First-principles data

At the r2SCAN+rVV10 level, As at the Mo position in 2H-MoSe₂ (space group No. 194) shows a Bader charge on As for defect charge state q = 0 of 0.43 e and a Bader charge on As for defect charge state q = -1 of 0.44 e. According to r2SCAN meta-GGA, As on Ca's site in CaF2 (space group Fm-3m) (remark: this charge state isn't settled) has a Bader charge on As for defect charge state q = +3 of 3.28 e, a Bader charge on As for defect charge state q = +1 of 2.04 e, a Bader charge on As for defect charge state q = 0 of 1.43 e, a Bader charge on As for defect charge state q = -1 of 0.73 e, a Bader charge on As for defect charge state q = -2 of 0.03 e and a Bader charge on As for defect charge state q = -3 of -0.65 e. According to r2SCAN meta-GGA, As on O's site in wurtzite ZnO (space group P63mc) has a Bader charge on As for defect charge state q = +3 of 0.83 e, a Bader charge on As for defect charge state q = +1 of -0.40 e, a Bader charge on As for defect charge state q = 0 of -0.67 e and a Bader charge on As for defect charge state q = -1 of -0.92 e. At the r2SCAN meta-GGA level, As in an interstitial position in β-Si₃N₄ shows a Bader charge on As for defect charge state q = +3 of 1.20 e, a Bader charge on As for defect charge state q = +2 of 0.84 e, a Bader charge on As for defect charge state q = +1 of 0.35 e, a Bader charge on As for defect charge state q = 0 of -0.12 e, a Bader charge on As for defect charge state q = -1 of -0.70 e and a Bader charge on As for defect charge state q = -3 of -1.53 e.